CuInGe2P4 (Pc) / r2SCAN+rVV10 / formation enthalpy -0.18 eV atom⁻¹
Ti6CuGa (P-4m2) / DFT (r2SCAN) / formation enthalpy -0.19 eV atom⁻¹
Li2Co2NiRh3 (P-6m2) / DFT (PBEsol) / formation enthalpy 0.00 eV atom⁻¹
ZnTiSb2O6 (R3) / r2SCAN+rVV10 / formation enthalpy -2.00 eV atom⁻¹
Ni3Pd13Te2 (P4/mmm) / DFT (r2SCAN) / formation enthalpy -0.09 eV atom⁻¹
LaMnHfO5 (Cc) / r2SCAN+U / formation enthalpy -3.25 eV atom⁻¹
InAlN2 (Pna21), no spin / r2SCAN+rVV10 / formation enthalpy -0.90 eV atom⁻¹
FeGe2 (P4/mmm) / DFT (PBEsol) / formation enthalpy -0.12 eV atom⁻¹